Calculations on monoclinic C₂Ge₃Si₃ [Pm] with r2SCAN yield a mean distance from Ge to its nearest neighbour of 2.071 Å.
Calculations on monoclinic Ba₆F₂NO₃ [C2/m] with vdW-DF-C09 (remark: doubtful: it includes the strain energy of another functional's geometry) yield an energy of formation of -2.70 eV per atom.